Simulation summary

monoclinic scandium bismuth aluminum oxide (ScBi3Al2O9) (space group C2/m, no. 12), in the unit cell of ScBi3Fe2O9 by r²SCAN → calculated direct gap Eg,dir 1.919 eV